Computed values

Q: What does RPBE give for the (001) surface of CdSb4 [P21/c] (13.6 Å film) (remark: doubtful: it includes the strain energy of another functional's geometry)?
A: The specific surface energy is 0.26 J/m^2.

Task: estimate the PBE result for the (11-20) face of ScZnInO4 [R3m, #160] (5.1 Å thick film) (remark: doubtful: it includes the strain energy of another functional's geometry).
Answer: specific surface energy 1.19 J/m^2

Task: estimate the r2SCAN result for the (0001) surface of BaPb3 [R-3m] (5.7 Å film) (remark: doubtful: it includes the strain energy of another functional's geometry).
Answer: specific surface energy 0.32 J/m^2

Q: What does LDA give for the (11-20) surface of HfMoN2 [P-6m2] (5.9 Å film) (remark: doubtful: it includes the strain energy of another functional's geometry)?
A: The specific surface energy is 2.80 J/m^2.

Q: What does PBE give for the (100) face of rutile VO2 [P42/mnm, #136] (9.1 Å thick film) (remark: doubtful: it includes the strain energy of another functional's geometry)?
A: The specific surface energy is 0.44 J/m^2.

Task: estimate the r2SCAN+D4 result for the (110) face of zinc-blende CdO (7.3 Å thick film) (remark: doubtful: it includes the strain energy of another functional's geometry).
Answer: specific surface energy 0.98 J/m^2
Measurements on CdO (Fm-3m) find a mean surface energy of 0.5 J/m² (rough surface enthalpy from heat of dissolution of powder, heat of solution calorimetry).

Task: estimate the PBEsol result for the (100) face of ZrLi [P4/nmm, #129] (9.0 Å thick film).
Answer: specific surface energy 1.22 J/m^2

Q: What does LDA give for the (0001) face of MgNi4S6 [R-3, #148] (16.0 Å thick film) (remark: doubtful: it includes the strain energy of another functional's geometry)?
A: The specific surface energy is 1.18 J/m^2.

Q: What does PBEsol give for the (001) surface of In [Fm-3m] (11.7 Å film)?
A: The specific surface energy is 0.45 J/m^2.
Experiment gives In (I4/mmm) a mean surface energy of 0.674 J/m² (high temperature, near melting point).

Q: What does PBEsol give for the (010) face of CsNC [Amm2, #38] (14.4 Å thick film)?
A: The specific surface energy is 0.13 J/m^2.

Task: estimate the r2SCAN result for the (100) face of ZrO2 [P42/nmc, #137] (10.8 Å thick film) (remark: doubtful: it includes the strain energy of another functional's geometry).
Answer: specific surface energy 1.29 J/m^2
In the lab, ZrO2 (tetragonal, P42/nmc) shows a mean surface energy of 0.9 J/m² (powder, nanostructure, surface enthalpy, nanocrystalline, area from XRD crystallite size, oxide melt solution calorimetry).

Task: estimate the SevenNet-0 (machine-learned potential) result for the (100) face of Si3C2Ge [C2, #5] (15.2 Å thick film).
Answer: specific surface energy 0.90 J/m^2